{"formula": "Ni2Pd2Si", "sg": "Cmmm", "case": "superlattice with a 1 + 1 repeat", "xc": "DFT (LDA)", "near-Fermi-level density of states (DOS, window half-width ≈ 0.4 eV) [states/eV per atom]": 0.791}
{"formula": "CdPbZr6", "sg": "P4/mmm", "case": "1 + 1 superlattice", "xc": "BLYP", "near-Fermi-level density of states (DOS, window half-width ≈ 0.4 eV) [states/eV per atom]": 1.053}